crystal & space group & case & functional & remark & result \\
\hline
Cs2NaTiCl6 & Fm-3m & - & r2SCAN & doubtful: the run may have ended in a false, metastable or unconverged electronic or spin state & density of electronic states g(E) within roughly 0.2 eV on either side of the Fermi level 0.769 states/eV per atom; spin polarization near EF 100 % \\
FeCoPtNi(100) & I-4m2, no. 119 & 3.7 Å film & r2SCAN & - & density of electronic states g(E) within roughly 0.2 eV on either side of the Fermi level 0.942 states/eV per atom; largest on-site spin moment 3.326 μB \\